{"formula": "CoNiSi₄", "sg": "C2/m", "case": "-0.8% biaxial strain in the (001) plane", "xc": "r²SCAN", "theoretical energy gap [eV]": 0.00}
{"formula": "hollandite-type KRu₄O₈", "case": "+1% uniaxial strain along [001], other dimensions held", "xc": "GGA-PBE", "electronic density of states near the Fermi level (within about 0.4 eV) [states/eV per atom]": 0.679, "energy relative to the unstrained structure [meV/atom]": 1.185, "applied uniaxial stress (σ > 0 for tension) [GPa]": 3.708}
{"formula": "MgIn2GeO6", "sg": "P-6m2", "xc": "MACE-MPA-0 (machine-learned potential)", "lowest Γ-point phonon frequency excluding acoustic modes (imaginary reported as negative) [cm-1]": 65.18}
{"formula": "Ti₃O₅ (trititanium pentoxide)", "sg": "C2/m", "case": "+1% biaxial strain in the (100) plane, other dimensions held", "xc": "GGA-PBE", "electronic density of states near the Fermi level (within about 0.4 eV) [states/eV per atom]": 0.422}
{"formula": "K2NaAlF6", "sg": "Fm-3m", "case": "+1% biaxial strain in the (110) plane", "xc": "revPBE+D3(BJ)", "energy relative to the unstrained structure [meV/atom]": 0.833, "direction-averaged in-plane stress σ_ip (positive for tension) [GPa]": 0.894}
{"formula": "TiBi2AlO6", "sg": "R3", "xc": "MACE-MPA-0 (machine-learned potential)", "enthalpy of formation [eV/atom]": -2.20}
{"formula": "Th₂FeS₅", "sg": "C2/c", "case": "spins alternating (001) planes", "xc": "HSE", "theoretical minimum direct energy gap [eV]": 2.484, "maximum local spin moment [μB]": 3.482}
{"formula": "AlB₇N₈", "sg": "Cmm2", "case": "-2% uniaxial strain along [001]", "xc": "HSE06@PBE", "theoretical minimum direct energy gap [eV]": 5.456}
{"formula": "WMoN₂", "sg": "Pmc2₁", "case": "+3% biaxial strain in the (100) plane", "xc": "r²SCAN", "unit cell dimension a [angstrom]": 2.807, "unit cell dimension b [angstrom]": 5.164, "unit cell dimension c [angstrom]": 5.828, "ρ [g/cc]": 12.10, "avg. NN distance r_NN [angstrom]": 2.190, "minimum first-shell coordination distance d_min of Mo [angstrom]": 2.220}
{"formula": "Sc₄YInN₆", "sg": "C2/m", "xc": "PET-MAD-S 1.6 (machine-learned potential)", "remark": "without LO-TO splitting", "highest-frequency Γ mode without LO–TO splitting [cm-1]": 617}
{"formula": "PtTa₂P₃F₃", "sg": "Cm", "xc": "PBE+D3(BJ)", "remark": "doubtful", "m_h* (harmonic average over directions) [m0]": 0.718}
{"formula": "Mg₃Zn₅O₈", "sg": "Cm", "case": "-1.5% uniaxial strain along [100]", "xc": "GGA-PBEsol", "longest O–X distance (X = first-shell neighbor) [angstrom]": 1.995, "mean transverse strain ε_trans [%]": 0.499}
{"formula": "Ga3AlP3Sb", "sg": "Pmm2", "xc": "PET-OMAD-S (machine-learned potential)", "volume per atom [Å3/atom]": 22.1}
{"formula": "LiCa2GaO4", "sg": "P4/mmm", "xc": "MACE-MPA-0 (machine-learned potential)", "lowest Γ-point phonon frequency excluding acoustic modes (imaginary reported as negative) [cm-1]": -152.0}
{"formula": "Fe₃Pt₆Ni₂Ag", "sg": "C2/m", "case": "+1.2% biaxial strain in the (010) plane", "xc": "GGA-PBE", "unit cell dimension a [angstrom]": 9.440, "unit cell dimension b [angstrom]": 5.486, "unit cell dimension c [angstrom]": 6.738, "ρ [g/cc]": 14.89, "avg. NN distance r_NN [angstrom]": 2.670, "minimum first-shell coordination distance d_min of Ni [angstrom]": 2.679}
{"formula": "ThAl₂C", "sg": "R3̄m", "xc": "vdW-DF-cx", "electronic density of states near the Fermi level (within about 0.4 eV) [states/eV per atom]": 0.492}
{"formula": "Ca₄Co₂O₇", "sg": "Cmce", "xc": "PBE+U", "volume per atom [Å3/atom]": 12.9}
{"formula": "In₆NP₅", "sg": "C222", "xc": "mBJ", "m_h* (harmonic average over directions) [m0]": 0.214}
{"formula": "WSiC₂", "sg": "P3m1", "xc": "GGA-PBEsol", "electronic density of states near the Fermi level (within about 0.2 eV) [states/eV per atom]": 0.348}
{"formula": "Ag5Cu2Al5", "sg": "P3m1", "case": "on the lattice of Ag5Cu2In5", "xc": "r²SCAN", "remark": "doubtful: a control may not isolate what it is meant to, or may not be quite as described", "electronic density of states near the Fermi level (within about 0.4 eV) [states/eV per atom]": 0.349}
{"formula": "Bi (bismuth)", "sg": "Fmmm", "xc": "PBE+D3", "theoretical energy gap [eV]": 0.00, "expt.": "Bi (phase not stated): band gap = 0.8 eV (monolayer, planar honeycomb bonded to SiC(0001), topologically nontrivial gap)"}
{"formula": "Y₂ScAlO₆", "sg": "P4/mmm", "xc": "SCAN", "remark": "doubtful", "m_h* (harmonic average over directions) [m0]": 0.728}
{"formula": "NiCu", "sg": "Cmmm", "case": "at 9 GPa", "xc": "GGA-PBE", "mean Fermi velocity ⟨v_F⟩ [10⁵ m/s]": 3.354}
{"formula": "Sn₃SSe₅", "sg": "P3m1", "case": "-3% uniaxial strain along [0001]", "xc": "PBE+D3(BJ)", "volume per atom [Å3/atom]": 24.4}